GGA-PBEsol run on LaAs2 [Cmce] finished: near-Fermi-level density of states (DOS, window half-width ≈ 0.4 eV) = 0.354 states/eV per atom
optB88-vdW run on KCo2Mg9 [P6/mmm], on the lattice of KCo2In9 finished: near-Fermi-level density of states (DOS, window half-width ≈ 0.4 eV) = 0.698 states/eV per atom
PBE+D3(BJ) run on ordered TiMoS1.5Se2.5 [P3m1] finished: near-Fermi-level density of states (DOS, window half-width ≈ 0.4 eV) = 0.261 states/eV per atom
optB88-vdW run on Pb3Si3CGe5 [P3m1] finished: near-Fermi-level density of states (DOS, window half-width ≈ 0.4 eV) = 0.181 states/eV per atom